DFT results

PBEsol+D3(BJ) gives Cs2RbKCl2F2 (space group P2/m) (remark: doubtful: the cell and its end members may not have kept one structure) a mixing energy relative to Cs2RbKF4 and Cs2RbKCl4 in the P2/m structure of 114.9 meV per atom.